Simulation summary

At the r²SCAN level, Ag2Cu2Al (space group Imm2) shows a cell volume per atom of 14 Å³/atom.
At the r²SCAN level, LaYFe2CSi2 (space group Cm, monoclinic) shows a cell volume per atom of 17 Å³/atom.
At the OFR2 level, Hg3ZnS2Te2 (space group P3m1, trigonal) (+2.4% biaxial strain in the (0001) plane) shows a cell volume per atom of 29 Å³/atom.
According to HLE16, MgCoO2 (space group Pmmm, orthorhombic) has a net magnetization of 0.0 μB/atom.
At the GGA-PBEsol level, Zn3SeTe2 (space group C222, orthorhombic) shows a Voigt–Reuss–Hill shear modulus of 30.44 GPa, an isotropic Young's modulus in the Voigt–Reuss–Hill (VRH) scheme of 78.30 GPa, a Poisson's ratio ν_H in the Hill approximation of 0.286, a polycrystalline longitudinal sound velocity of 4.022 km s⁻¹ and a shear sound speed (polycrystalline) of 2.201 km s⁻¹.
According to r²SCAN, VFeCoGe (space group P4mm, tetragonal) has an average DOS within approximately ±0.2 eV of the Fermi level of 0.390 states/eV per atom, an average v_F of 3.175 10⁵ m/s, a spin polarisation near the Fermi level of 52.45 %, a Voigt–Reuss–Hill shear modulus of 77.32 GPa, an isotropic Young's modulus in the Voigt–Reuss–Hill (VRH) scheme of 198.6 GPa and a C11 of 234.3 GPa.
At the GGA-PBEsol level, BaSrPb2Zn2N4 (space group Amm2) (remark: doubtful: the gap is so narrow that the bands may be inverted) shows a m_h* (harmonic average over directions) of 0.259 mₑ.
According to GGA-PBEsol, Ba2MnTeO6 (space group Fm-3m, cubic) has a net magnetization of 0.5 μB/atom.
According to HSE, ScU3Cu8Si8 (space group I4mm, tetragonal) has a net magnetization of 0.3 μB/atom.
According to r²SCAN-L, Cu7In (space group Fm-3m, cubic) has a cell volume per atom of 13 Å³/atom.
At the MS-PBEl level, HfZr7C4O (space group R3m, rhombohedral) shows a cell volume per atom of 16 Å³/atom.
According to GGA-PBEsol, Ta3TiC2Ge2 (space group P3m1, trigonal) has a C33 of 305.5 GPa, a C44 of 169.6 GPa, a Poisson's ratio ν_H in the Hill approximation of 0.298, a polycrystalline longitudinal sound velocity of 5.408 km s⁻¹, a shear sound speed (polycrystalline) of 2.903 km s⁻¹ and an elastic-constant Debye temperature T_D of 403.3 K.